1. Ga₂O₃ with an amorphous structure, Ga atom (bonded to 5 O; 2.91 Å from the defect) at interstitial H (charge +1; as a hydroxyl; nearest metals Ga at 2.5 Å, Ga at 2.5 Å, Ga at 2.7 Å, Ga at 2.9 Å and Ga at 3.1 Å): HSE06 on r2SCAN geometries (remark: such values missed their lab check; a learned potential made the glass) quadrupole coupling C_Q of ⁷¹Ga -21.4 MHz